Simulation summary

ZnSrSb2 (space group No. 62), r2SCAN-relaxed structure, b < c < a
functional: LAK + Boltzmann transport with a constant mean free path
remark: not checked against measurements; without dispersion, so weakly bound layers or chains may lie too far apart; its Fermi surface is small, so slight doping could change this greatly
transverse orbital magnetoresistance Δρ/ρ (averaged over three axes, with field times mean free path at 100 T nm): 7.9 %
transverse orbital magnetoresistance Δρ/ρ (averaged over three axes, with field times mean free path at 1000 T nm): 200 %
longitudinal orbital magnetoresistance Δρ/ρ (averaged over three axes, with field times mean free path at 100 T nm): 0.93 %
longitudinal orbital magnetoresistance Δρ/ρ (averaged over three axes, with field times mean free path at 1000 T nm): 10 %

Ga DB (As_2O back-bonded) near Al2O3/In0.5Ga0.5As(001) with cation termination, 0.3 Å deep in In0.5Ga0.5As, measured from interface 2, its cation-terminated (001) bottom face adjoining Al2O3
functional: DFT-HSE06
remark: one site in one model; one charge is only metastable; this method failed its lab check on Si and SiC
transition level above valence band of In0.5Ga0.5As (+1/0): 1.17 eV
transition level below conduction band of In0.5Ga0.5As (+1/0): -0.65 eV
transition level above valence band of amorphous Al2O3 (+1/0): 3.10 eV
transition level below conduction band of amorphous Al2O3 (+1/0): 2.34 eV

freestanding HfO2 membrane with (101) faces and 8 cation layers, derived from the polar oIII polymorph (Pca2_1), polar axis: c, cell area: 36 Å², adsorbed H2O: 1 per face, H⁺ moved from positive to negative face: 1
functional: HSE06 on r2SCAN+rVV10 geometries
remark: this method missed its lab check; sensitive to the arrangement of H; the k-mesh can miss a band edge
ionisation energy (from the bulk band edge, polarization's positive face): 7.09 eV
ionisation energy (from the bulk band edge, polarization's negative face): 7.32 eV

SiGe:In (F-43m, N_In = 3.7×10²⁰ cm⁻³, 1.56% of Si sites), ordered alloy, periodic dopants in charge state q = 0, undoped lattice parameters from r2SCAN, w/o SOC
functional: DFT-r2SCAN
remark: not checked against measurements
computed band gap of the undoped host: 0.774 eV

gas-phase abstraction Ru(EtCp)(dmpd) + H → Ru(cyclo[C(CHCH3)CHCHCHCH])(dmpd) + H2, dmpd: 2,4-dimethylpentadienyl
functional: transition-state theory with Eckart tunneling on ωB97M-V//ωB97X-D3(BJ)
remark: not checked against measurements
log10 of the reaction probability per collision (100 °C, high-pressure limit): -5.7
log10 of the reaction probability per collision (200 °C, high-pressure limit): -5.1
log10 of the reaction probability per collision (300 °C, high-pressure limit): -4.6
log10 of the reaction probability per collision (400 °C, high-pressure limit): -4.2

cubic Y2O3, interstitial tantalum (Ta_i)
functional: DFT-HSE06
remark: a lower state may be missing; this method missed its lab check
highest stable charge: 5 e
lowest stable charge: -1 e

reaction AlH3(N(CH3)3)* → AlH2(N(CH3)3)* + H* on Al-terminated θ-CuAl2(001) precovered with 2.2 dmap per nm², 1.83 nm² cell, dmap: 1-dimethylamino-2-propoxide
functional: rev-vdW-DF2
remark: this method missed its lab check on clean surfaces' barriers; the saddle has no imaginary mode on a rigid slab; the surface itself rearranges; the clean surface's cell may differ in width
energy of the transition state less that on the clean surface, both relative to the gas: 0.70 eV

decomposition of CH3CH2CH2C* to CH3CH2CHC* and H* on the Sc/Si-terminated (010) surface of ScSi indexed with c < a < b
functional: harmonic transition-state theory on r2SCAN+rVV10//rev-vdW-DF2
remark: the same calculation in rev-vdW-DF2 missed its lab check on barriers; the program warned about an electronic state
log10 of the forward rate constant in s⁻¹ (200 °C): 6.7
log10 of the forward rate constant in s⁻¹ (300 °C): 7.8
log10 of the forward rate constant in s⁻¹ (400 °C): 8.6
log10 of the backward rate constant in s⁻¹ (300 °C, per site at unit coverages): 5.4

cubic diamond (C), beryllium substitutional (BeC), net spin moment: 1 μB for charge -1, 0 μB for charge -2
functional: DFT-r2SCAN
remark: this method missed its lab check
transition level above valence band (-1/-2): 1.82 eV
transition level below conduction band (-1/-2): 2.53 eV

C5H2F6O2 dissolved in water, singlet, closed by a hydrogen bond from an acidic OH to another of its oxygens, protonated at carbonyl O; ligand, in any protonation state: hexafluoroacetylacetonate
functional: B3LYP-D4/C-PCM with no outer waters
highest harmonic wavenumber: 3268 cm-1

bare RuAl(110) surface, surface Ru atom (bonded to 6 Al and 4 Ru, and to 2 C and Co of the adsorbate; 0.3 Å above the adsorbate-free surface's top heavy atom; one of 2 alike) beside intact adsorbed CoCp2, at a coverage of 1.00/nm²
functional: RPBE ΔSCF on r2SCAN+rVV10 geometries
remark: its lab check passed, but had no case like this; partly dissociated, with a bond stretched by over 18%; its calibration, in a metal, may not carry over; at best metastable, as a reacted form is lower
core-level Ru 3d5/2 binding energy (from the Fermi level, calibrated to one measured line): 279.14 eV

bare α-Al2O3(0001), surface Al atom (bonded to 3 O, and to C of the adsorbate; 0.2 Å above the adsorbate-free surface's top heavy atom) beside intact adsorbed GaEt3, coverage 0.73 per nm²
functional: r2SCAN ΔSCF on r2SCAN+rVV10 geometries
remark: its lab check passed, but had no case like this; at best metastable, as a reacted form is lower
core-level Al 2p3/2 binding-energy shift (relative to the substrate's own line): 0.33 eV
initial-state part of the Al 2p3/2 shift (relative to the substrate's own line): 0.02 eV
final-state (screening) part of the Al 2p3/2 shift (relative to the substrate's own line): 0.31 eV

initially clean Al(110) after adsorption of 2.2 S atoms per nm², reaction 1/2 S2(g) → S(surface), 0.90 nm² supercell
functional: r2SCAN+rVV10
remark: this method missed its lab check
mean reaction energy (from zero up to this coverage): -2.61 eV
mean reaction energy (from 1.1 per nm² up to this coverage): -2.59 eV

gas-phase dissociative ionization e⁻ + BCl2(OiPr) → BCl2 + OiPr⁺ (rearranged) + 2 e⁻
functional: r2SCAN-D4//ωB97X-D3(BJ)
remark: not checked against measurements
thermochemical threshold energy at 0 K: 11.22 eV

decomposition step of surface-bound cyclic C(CC)CHCHCCHCH to cyclic C(CC)CCHCCHCH plus adsorbed H on Ru(10-11)
functional: harmonic transition-state theory on r2SCAN+rVV10//rev-vdW-DF2
remark: the same calculation in rev-vdW-DF2 missed its lab check on barriers
log10 of the forward rate constant in s⁻¹ (200 °C): 5.9
log10 of the forward rate constant in s⁻¹ (300 °C): 7.2
log10 of the forward rate constant in s⁻¹ (400 °C): 8.2
log10 of the backward rate constant in s⁻¹ (300 °C, per site at unit coverages): 6.8

SiCl3_ads → SiCl2_ads + Cl_ads on silicon-terminated TiSi2(111) with the C54 structure
functional: rev-vdW-DF2
Si-Cl distance in the transition state (breaking bond): 2.86 Å
magnitude of the transition state's imaginary frequency (rigid slab): 53 cm-1
net Bader charge on the adsorbate in the transition state: -0.83 e
zero-point correction to the forward barrier: -0.01 eV

amorphous InZnO_x (In/Zn = 1/1), Zn atom (bonded to 4 O at 1.90 to 2.03 Å), pristine, quenched model 2
functional: LAK on r2SCAN geometries
remark: such values missed their lab check; a learned potential made the glass
quadrupole coupling C_Q of ⁶⁷Zn: 14.9 MHz

low quartz (SiO2), interstitial nitrogen (N_i), net spin moment: 0 μB for charge +1, 1 μB for charge 0
functional: DD-r2SCAN
remark: a lower electronic state was found
mass-weighted displacement ΔQ between the charge states (+1/0): 1.86 amu^½ Å
largest displacement of an atom between the charge states (+1/0): 0.18 Å

gas-phase dissociative electron attachment e⁻ + BHEt2 → BEt2 + H⁻
functional: r2SCAN-D4//ωB97X-D3(BJ)
remark: not checked against measurements
thermochemical threshold energy at 0 K: 3.51 eV

Sb–Sb pair (neutral atoms, isolated), lowest electronic state found, interaction energy divided by the bare nuclear Coulomb repulsion
functional: scalar-relativistic r2SCAN
remark: not checked against measurements
screening function (0.8 Å apart): 0.0160
screening function (0.9 Å apart): 0.0115
screening function (1 Å apart): 0.00808
screening function (1.1 Å apart): 0.00568
screening function (1.2 Å apart): 0.00401
screening function (1.3 Å apart): 0.00285

monoclinic ZrO2, titanium atom occupying a zirconium lattice site (TiZr), most stable geometry for each charge state
functional: DFT-HSE06
remark: not checked against measurements
transition level above valence band (0/-1): 3.75 eV
pressure coefficient of the transition level's height above the valence band (0/-1): 19 meV/GPa
pressure coefficient of the transition level's depth below the conduction band (0/-1): -23 meV/GPa

hexagonal BN, interstitial arsenic (As_i)
functional: DFT-HSE06
remark: a lower state may be missing; this method missed its lab check on levels
emission width at 300 K (hole capture at charge -1): 0.64 eV

an extra Cu atom in hydrogenated amorphous silicon carbonitride (SiCN:H) with 21% H, charge +1, Fermi level at mid-gap, mean over cells' lowest sites
functional: DD-PBE0 on r2SCAN geometries
remark: not checked against measurements; the glass is a bond-switching model; the guest binds to a flaw of the glass in some cells; the glass settled further in some cells
solution energy (against a free Cu atom): -2.33 eV

Cl loss from adsorbed MoO(NH3)Cl to give MoO(NH3)* and Cl* on β-Mo2N(001) with Mo/N termination
functional: RPBE//rev-vdW-DF2
remark: this method puts whole depositions too far uphill
reaction energy (each species adsorbed separately): 0.62 eV